Computed values

Task: estimate the DFT-r2SCAN result for Hf<sub>4</sub>Pt<sub>3</sub>Co (space group Pm).
Answer: average Co-site bond length (9 nearest neighbors) 2.754 Å